ωB97M-V/SMD//B3LYP-D4 predicts that the first intermediate in the aqueous cleavage of the W-O bond of WO2(OH)-OWO2OH (a cluster model of WO3) by acetic acid (3 further explicit waters, etchant at 1 mol/L, a path on which the metal first binds the new group; at this point: with the bond whole and a new group other than water on the metal) has a Wiberg index of the scissile W–O bond to the leaving group of 0.80.